DFT results

Q: What does PET-OMAD-S+D3(BJ) (machine-learned potential) give for 4H-SiC (input structure in space group P63mc)?
A: The total energy with respect to the P3m1 structure is 0.04 meV atom⁻¹.